DFT results

crystal	symmetry	theory	result
BiGe3Te6	P21/m, #11	r²SCAN+rVV10	lowest optical vibration at Γ 20 cm⁻¹; highest vibration at Γ, without the longitudinal shift 180 cm⁻¹
LaMoO4	C2/c, #15	r²SCAN+U	lowest optical vibration at Γ 108 cm⁻¹